{"compound": "intermetallic La2Au2Sn", "space_group": "P4/mbm, No. 127", "method": "r²SCAN", "rigidity modulus [GPa]": 25.1, "elastic modulus (E) [GPa]": 67.7, "Poisson's coefficient ν": 0.35, "theoretical density [g/cm3]": 9.83, "modulus of hydrostatic compression [GPa]": 74.1, "universal anisotropy factor A_U": 0.24}
{"compound": "Nb2Te4O13", "space_group": "P-1", "method": "r²SCAN", "rigidity modulus [GPa]": 35.7, "elastic modulus (E) [GPa]": 84.4, "Poisson's coefficient ν": 0.18, "theoretical density [g/cm3]": 5.37, "modulus of hydrostatic compression [GPa]": 43.0, "universal anisotropy factor A_U": 1.2}
{"compound": "Mg2ZrTaN4 (magnesium zirconium tantalum nitride)", "space_group": "P2/m, No. 10", "method": "r²SCAN", "rigidity modulus [GPa]": 150, "elastic modulus (E) [GPa]": 364, "Poisson's coefficient ν": 0.21, "theoretical density [g/cm3]": 7.19, "modulus of hydrostatic compression [GPa]": 210, "universal anisotropy factor A_U": 0.31}
{"compound": "Cu3Au-type MnNi3", "method": "r²SCAN", "rigidity modulus [GPa]": 100, "elastic modulus (E) [GPa]": 256, "Poisson's coefficient ν": 0.28, "theoretical density [g/cm3]": 8.59, "modulus of hydrostatic compression [GPa]": 190, "universal anisotropy factor A_U": 1.2}